Simulation summary

When PtW (Pmma) is calculated with r²SCAN, the energy of the highest-frequency phonon mode is 25 meV.

When Mg3Pt2Au (P4/mmm) is calculated with PBEsol + SOC, the energy of the highest-frequency phonon mode is 43 meV.

We ran r²SCAN on GaPt5Ti (P4/mmm) and found that its energy of the highest-frequency phonon mode is 33 meV.

When ScRu3C (Pm-3m) is calculated with r²SCAN, the energy of the highest-frequency phonon mode is 91 meV.

When Nb10Si6C (P-31m) is calculated with r²SCAN, the energy of the highest-frequency phonon mode is 71 meV.

When V3C2 (R-3c) is calculated with r²SCAN, the energy of the highest-frequency phonon mode is 89 meV.

We ran r²SCAN on Zn2PtMg (I4/mmm) and found that its energy of the highest-frequency phonon mode is 38 meV.

When Ru3W (P63/mmc) is calculated with PBEsol + SOC, the energy of the highest-frequency phonon mode is 33 meV.